Calculated properties

HSE gives a neutral B vacancy (next to 2 B) in W3RhB3 [Cmcm] (42-atom cell, from the pure elements) (remark: doubtful: it includes the strain energy of another functional's geometry) a ΔEf of 1.75 eV.
PET-OMAD-S (machine-learned potential) gives a neutral C vacancy (site 4 of 4) in Hf5Ta2C7 [C2/m] (42-atom cell, from the pure elements) a ΔEf of 1.47 eV.
HSE predicts that a neutral Sr vacancy in SrAg2S2 [I41/amd] (30-atom cell, from the pure elements) (remark: doubtful: it includes the strain energy of another functional's geometry) has a ΔEf of 7.37 eV.
r²SCAN predicts that a neutral Fe-site vacancy in K2FeO6I [Fm-3m] (40-atom supercell, elemental reference states) (remark: not the ground state) has a ΔEf of 6.98 eV.